| Formula | Space group | Functional | Remark | Energy of mixing ΔE_mix (reference states: Fr₂BaSrF₆ and Cs₂BaSrF₆, both in space group Fm3̄m) [meV/atom] |
|---|---|---|---|---|
| FrCsBaSrF₆ | F4̄3m, no. 216 | r2SCAN meta-GGA | doubtful: the cell and its end members may not have kept one structure | 0.104 |